Simulation summary

We ran r2SCAN+rVV10 on the reaction Mg-O + HF → Mg-F + H-O of one molecule with one Mg-O bond in MgAl2O4 (amorphous) (at one 2.01 Å bond picked for a low transition state, with the attacked Mg bonded to 5 O, and the leaving O to 2 Al and 1 Mg at angles of 98° and 151° to the bond, with the molecule beside it, before it reacts) (remark: a learned potential made the glass; other bonds change too) and found that its distance from the attacked Mg to the leaving O is 2.08 Å, its distance from the attacked Mg to the molecule's F is 3.50 Å, its distance from the molecule's F to the transferred H is 1.02 Å and its distance from the leaving O to the transferred H is 1.43 Å.

We ran r2SCAN+rVV10 on the reaction Mg-O + NH3 → Mg-NH2 + H-O of one molecule with one Mg-O bond in CaMgSi2O6 (amorphous) (at one 2.01 Å bond picked for a low transition state, with the attacked Mg bonded to 4 O, and the leaving O to 1 Si, 2 Mg and 1 Ca at angles of 87°, 113° and 126° to the bond, in the product) (remark: a learned potential made the glass; other bonds change too) and found that its distance from the attacked Mg to the leaving O is 2.60 Å, its distance from the attacked Mg to the molecule's N is 2.03 Å, its distance from the molecule's N to the transferred H is 3.19 Å and its distance from the leaving O to the transferred H is 1.01 Å.